* Al in Ia-3: GGA-PBEsol (remark: without LO-TO splitting) maximum zone-center phonon frequency (no LO-TO splitting) 377 1/cm
* LiLuNiSn in F-43m: PET-OMat-S (machine-learned potential) (remark: without LO-TO splitting) maximum zone-center phonon frequency (no LO-TO splitting) 370 1/cm